Computed values

CuCaBaTe3 [Cmcm, #63] by r2SCAN+rVV10 → avg. Bader vol. (Ba) 28.0 Å3, avg. Bader vol. (Ca) 14.2 Å3, avg. Bader vol. (Cu) 16.3 Å3, avg. Bader vol. (Te) 42.9 Å3
Hf2AuC [P63/mmc] by r²SCAN → avg. Bader vol. (Hf) 13.0 Å3, avg. Bader vol. (Au) 25.6 Å3, avg. Bader vol. (C) 14.0 Å3
SrAu2Si2 [I4/mmm] by r²SCAN → avg. Bader vol. (Sr) 18.6 Å3, avg. Bader vol. (Au) 26.3 Å3, avg. Bader vol. (Si) 16.0 Å3
MnLiH4P4O14 [P-1, #2] by r2SCAN+U+rVV10 → avg. Bader vol. (Li) 4.0 Å3, avg. Bader vol. (Mn) 7.8 Å3, avg. Bader vol. (H) 1.2 Å3, avg. Bader vol. (P) 2.8 Å3, avg. Bader vol. (O) 15.8 Å3
Mo6PdTe6 [C2, #5] by r2SCAN+rVV10 → avg. Bader vol. (Pd) 20.3 Å3, avg. Bader vol. (Mo) 15.2 Å3, avg. Bader vol. (Te) 34.8 Å3
NpCo2Si2 [I4/mmm] by r²SCAN → avg. Bader vol. (Np) 19.1 Å3, avg. Bader vol. (Co) 13.1 Å3, avg. Bader vol. (Si) 14.2 Å3
AuZnRbSe2 [Cmme, #67] by r2SCAN+rVV10 → avg. Bader vol. (Rb) 29.0 Å3, avg. Bader vol. (Zn) 13.9 Å3, avg. Bader vol. (Au) 26.9 Å3, avg. Bader vol. (Se) 32.3 Å3
Zn8Co4Y [I4/mmm, #139] by r²SCAN → avg. Bader vol. (Y) 15.0 Å3, avg. Bader vol. (Co) 13.4 Å3, avg. Bader vol. (Zn) 14.2 Å3
Cr3O8 [Pnnm] by r2SCAN+U → avg. Bader vol. (Cr) 7.2 Å3, avg. Bader vol. (O) 15.6 Å3
C22H34Cu2I2O4S4 [C2/m] by r2SCAN+rVV10 → avg. Bader vol. (Cu) 14.4 Å3, avg. Bader vol. (H) 6.2 Å3, avg. Bader vol. (C) 8.7 Å3, avg. Bader vol. (O) 12.6 Å3, avg. Bader vol. (S) 23.1 Å3, avg. Bader vol. (I) 47.9 Å3
Ti2CoIr9 [P4/mmm] by r²SCAN → avg. Bader vol. (Ti) 8.2 Å3, avg. Bader vol. (Co) 9.3 Å3, avg. Bader vol. (Ir) 15.9 Å3
BiAlMg6 [Amm2, #38] by r²SCAN → avg. Bader vol. (Mg) 11.6 Å3, avg. Bader vol. (Al) 43.6 Å3, avg. Bader vol. (Bi) 48.7 Å3
Na2Sc2NpSe6 [C2/m] by r2SCAN+rVV10 → avg. Bader vol. (Na) 9.5 Å3, avg. Bader vol. (Sc) 10.8 Å3, avg. Bader vol. (Np) 19.8 Å3, avg. Bader vol. (Se) 36.4 Å3
U2AcRb3O9 [P-3m1, #164] by r²SCAN → avg. Bader vol. (Rb) 23.9 Å3, avg. Bader vol. (Ac) 21.6 Å3, avg. Bader vol. (U) 14.4 Å3, avg. Bader vol. (O) 15.8 Å3
ThPtAs [P3m1] by r²SCAN → avg. Bader vol. (Th) 21.5 Å3, avg. Bader vol. (Pt) 23.7 Å3, avg. Bader vol. (As) 20.1 Å3
Ru2Ba2Ge2N [C2/m, #12] by r²SCAN → avg. Bader vol. (Ba) 26.7 Å3, avg. Bader vol. (Ru) 20.6 Å3, avg. Bader vol. (Ge) 24.9 Å3, avg. Bader vol. (N) 13.2 Å3
Al6PtLa2Si4 [R-3m, #166] by r²SCAN → avg. Bader vol. (La) 23.2 Å3, avg. Bader vol. (Pt) 39.4 Å3, avg. Bader vol. (Al) 8.1 Å3, avg. Bader vol. (Si) 33.9 Å3
Zn6La2Si3 [P-62m, #189] by r²SCAN → avg. Bader vol. (La) 22.0 Å3, avg. Bader vol. (Zn) 16.0 Å3, avg. Bader vol. (Si) 21.3 Å3
Bi2Y4AsTe [P2/m, #10] by r2SCAN+rVV10 → avg. Bader vol. (Y) 16.9 Å3, avg. Bader vol. (Bi) 43.0 Å3, avg. Bader vol. (As) 36.6 Å3, avg. Bader vol. (Te) 40.4 Å3
Mg6Ga2Al [C2/m] by r²SCAN → avg. Bader vol. (Mg) 10.9 Å3, avg. Bader vol. (Ga) 40.3 Å3, avg. Bader vol. (Al) 32.2 Å3
AuCdSb [F-43m] by r²SCAN → avg. Bader vol. (Au) 24.2 Å3, avg. Bader vol. (Cd) 19.9 Å3, avg. Bader vol. (Sb) 27.9 Å3
AgBa2LiO4 [P4/mmm, #123] by r²SCAN → avg. Bader vol. (Li) 4.0 Å3, avg. Bader vol. (Ag) 16.4 Å3, avg. Bader vol. (Ba) 23.3 Å3, avg. Bader vol. (O) 15.2 Å3
C12H16Cl4N2O6Pt [P-1, #2] by r2SCAN+rVV10 → avg. Bader vol. (N) 12.8 Å3, avg. Bader vol. (H) 3.8 Å3, avg. Bader vol. (Pt) 19.9 Å3, avg. Bader vol. (C) 9.1 Å3, avg. Bader vol. (O) 17.6 Å3, avg. Bader vol. (Cl) 30.0 Å3
AgRu2Sc3 [P4/mmm, #123] by r²SCAN → avg. Bader vol. (Sc) 10.7 Å3, avg. Bader vol. (Ru) 23.9 Å3, avg. Bader vol. (Ag) 25.2 Å3